Calculated properties

According to HSE06-D3(BJ)//r²SCAN+rVV10, the reaction Si2H6(g) + H* → Si2H5* + H2(g) (exchange with a surface group; the molecule's Si atom gives one of its own H atoms to the leaving group, and takes the surface's) at a surface Si atom at a step's edge on H-covered Si(001)-2×1 with unrebonded SB steps (4.73 nm² cell) (remark: not checked against measurements) has an adsorption energy of the reactant before it reacts (negative values mean binding) of -0.45 eV, a ΔE_rxn from the separated reactants to the separated products of -0.34 eV, a reaction energy ΔE, separated reactants → adsorbed products (before desorption) of -0.38 eV and a product desorption energy of 0.04 eV.